Calculated properties

Calculations on Zr2CN in P4/mmm with GGA-PBEsol yield a lowest optical phonon at the zone centre (negative if imaginary) of 215.8 cm⁻¹.
Calculations on Al3PAs2 in Imm2, orthorhombic with r2SCAN meta-GGA yield a lowest optical phonon at the zone centre (negative if imaginary) of 103.7 cm⁻¹, a mean electronic relative permittivity of 7.911 and a long-wavelength refractive index (mean over directions) of 2.813.